Calculated properties

Al4AuGe2Sc2 (I4/mmm) by DFT-PBEsol -> formation energy -0.46 eV per atom
Al5AsP2Sb2 (R3m), R3m ordering, 21% unlike pairs by PET-MAD-S 1.6 (machine-learned potential) -> arithmetic mean of the Voigt and Reuss shear moduli 35.87 GPa, Young's modulus (Voigt–Reuss–Hill average) 90.57 GPa, stiffness matrix element C11 114.6 GPa, stiffness matrix element C12 39.43 GPa, stiffness matrix element C13 32.80 GPa, stiffness matrix element C33 133.4 GPa
Ag2BaO8Sr (P1) by DFT-PBEsol -> mh* (harmonic average over directions) 2.860 m_0
As4IrRh3Ti4 (P-43m) by rSCAN -> mh* (harmonic average over directions) 0.526 m_0
Ge6H14O5 (C2), at 3 GPa by r2SCAN+D3(BJ) -> mean atomic volume 10.4 Å3/atom
L12 Fe3Pt (Pm-3m) by PET-OMat-S (machine-learned potential) -> stiffness matrix element C44 68.49 GPa, Poisson's ratio (Hill) 0.367, longitudinal wave velocity of the polycrystalline aggregate 4.008 km/s, shear sound speed (polycrystalline) 1.836 km/s, Debye temperature from elastic wave velocities 261.6 K
C10H2F4O2S (P-1) by HSE06+D3 -> computed band gap 4.13 eV
AlIn2Se4 (I-4), +1.5% (001) biaxial strain by DFT-PBEsol -> computed band gap 0.00 eV
Be2Pb2S3Se (R3m) by DFT-HSE06 -> computed band gap 1.31 eV
WPdNi6 (P4/mmm) by DFT-PBEsol -> mean atomic volume 11.5 Å3/atom
ordered Mg0.25Hg0.75S (R3m) by DFT-HSE06 -> computed band gap 0.94 eV
HfPPd (P-62m) by DFT-r2SCAN -> theoretical density 11.16 g cm⁻³, ⟨dNN⟩ 2.487 Å, unit cell dimension a 6.487 Å, unit-cell edge length c 3.869 Å, P-site bond distance averaged over the first neighbor shell 2.520 Å